1. Ir2Au2Ga3Si3 [Pm]: revPBE electronic density of states near the Fermi level (within about 0.2 eV) 0.238 states/eV per atom